DFT results

| Formula | Symmetry | Functional | Result | observed |
|---|---|---|---|---|
| TbMoO4Cl | C2/m | DFT (r2SCAN) | mass per unit volume 4.83 g/cm³; E_compound − E_competing phases -37 meV per atom | - |
| vacancy-ordered double perovskite Cs2PdBr6 | Fm-3m | optB86b-vdW | mass per unit volume 4.80 g/cm³; E_compound − E_competing phases -52 meV per atom | - |
| Chevrel phase CaMo₆S₈ | - | DFT (r2SCAN) | mass per unit volume 5.17 g/cm³; E_compound − E_competing phases -17 meV per atom; cohesive energy per atom 5.00 eV/atom; DOS(E_F) 0.68 per eV per atom | - |
| B1 N1 U2 | R3̄m, no. 166 | DFT (r2SCAN) | mass per unit volume 14.59 g/cm³; cohesive energy per atom 6.23 eV/atom; DOS(E_F) 0.876 per eV per atom | - |
| B1 Eu1 Pt4 | P6/mmm, no. 191 | DFT (r2SCAN) | mass per unit volume 15.83 g/cm³; cohesive energy per atom 5.95 eV/atom; DOS(E_F) 0.98 per eV per atom | - |
| ScCuGe | P-6m2 | DFT (r2SCAN) | mass per unit volume 6.14 g/cm³; E_compound − E_competing phases 60 meV per atom; cohesive energy per atom 4.58 eV/atom; DOS(E_F) 0.22 per eV per atom | - |
| LiAuSe2 | C2/m | DFT (r2SCAN) | mass per unit volume 6.72 g/cm³; E_compound − E_competing phases 27 meV per atom; cohesive energy per atom 3.09 eV/atom; DOS(E_F) 0.10 per eV per atom | - |
| N2 Sb1 Th2 | I4/mmm, no. 139 | DFT (r2SCAN) | mass per unit volume 8.94 g/cm³; cohesive energy per atom 6.55 eV/atom; DOS(E_F) 0.18 per eV per atom | density = 9.17 g/cm³ (U2N2Sb type, X-ray density) |
| S3 Si1 Sr1 | P2₁2₁2₁, no. 19 | r²SCAN+rVV10 | mass per unit volume 2.98 g/cm³; E_compound − E_competing phases 17 meV per atom; cohesive energy per atom 4.69 eV/atom | - |
| Ni1 O6 Os1 Sr1 | P312, no. 149 | r²SCAN+U | mass per unit volume 5.87 g/cm³; E_compound − E_competing phases 28 meV per atom | - |
| Ba2CoF6 | I4/mmm | r²SCAN+U | mass per unit volume 5.46 g/cm³; E_compound − E_competing phases 6 meV per atom | - |
| Al1 Cu3 Lu2 | P6₃/mmc, no. 194 | DFT (r2SCAN) | mass per unit volume 9.49 g/cm³; E_compound − E_competing phases 23 meV per atom; cohesive energy per atom 4.34 eV/atom; DOS(E_F) 0.48 per eV per atom | - |